Calculated properties

## zinc blende silicon carbide, cadmium dopant on a carbon site, charge +1, 3 unpaired electrons, no free-carrier scattering, 1e20 defects/cm³
PBEsol (partly with r²SCAN force constants) + T-matrix and Boltzmann transport results
remark: the same calculation in r2SCAN missed its lab check on dopants that give free carriers; leaves out scattering by the defect's spin or reorientation; from a small supercell, whose images affect the defect strongly
average mass-only phonon-defect scattering rate at 2 THz: 1.3 ns⁻¹
average mass-only phonon-defect scattering rate at 3 THz: 11 ns⁻¹
average mass-only phonon-defect scattering rate at 4 THz: 89 ns⁻¹
average mass-only phonon-defect scattering rate at 6 THz: 240 ns⁻¹
average mass-only phonon-defect scattering rate at 8 THz: 77 ns⁻¹
average mass-only phonon-defect scattering rate at 12 THz: 85 ns⁻¹